Computed values

Q: What does r2SCAN meta-GGA give for Ni₂Ge₃ (space group Pnma)?
A: The average net Bader charge per Ni atom is -0.24 e and the average net Bader charge per Ge atom is 0.16 e.

Task: estimate the r2SCAN meta-GGA result for Y₆RhPd₂ (space group Immm).
Answer: average net Bader charge per Y atom 1.15 e, average net Bader charge per Rh atom -2.90 e and average net Bader charge per Pd atom -1.99 e